{"compound": "α-AlF3(01-12) with one added AlF3 unit", "system": "reaction Al* + F* + Htfac(g) → Al(tfac)* + HF(g) (tfac = trifluoroacetylacetonate) at the added Al atom (originally bonded to 5 F), 1.92 nm² cell", "method": "ωB97M-V//r²SCAN+rVV10", "remark": "not checked against measurements; a state may be metastable", "energy of reaction for ligand uptake [eV]": -0.63}
{"compound": "hydroxylated anatase TiO2(001) surface (4.7 terminal OH/nm²)", "system": "C atom (bonded to 3 H and C) of intact adsorbed Si(nPr)Cl3, coverage 0.78 × 10¹⁴ cm⁻²", "method": "r²SCAN+rVV10", "remark": "the real surface's full reconstruction is left out", "d(C–H) [Å]": 1.09, "C-C bond distance [Å]": 1.52, "Δz above the uppermost heavy atom of the adsorbate-free surface [Å]": 2.5}
{"compound": "F/Si(100)-(2×1) (1 ML, one F per dimer atom)", "system": "surface Si atom (bonded to F and 2 Si, and to F of the adsorbate; 1.5 Å below the adsorbate-free surface's top heavy atom) beside reacted hexafluorobutadiene (split into C4F5 (on Si) and F (on Si)), coverage 0.85 × 10¹⁴ cm⁻²", "method": "r²SCAN on r²SCAN+rVV10 geometries", "remark": "other products may be lower", "ground-state QTAIM charge of Si [e]": 1.43, "final-state Bader charge of Si, including the core-hole charge [e]": 0.90}
{"compound": "rhombohedral molybdenum(IV) sulfide", "system": "Li(Mo) center", "method": "HSE", "highest stable charge state [e]": 0.00}